Cu3PS4 (copper thiophosphate) (space group I-42m, #121) was studied in r²SCAN+rVV10, where its energy of formation equals -0.4 eV/atom.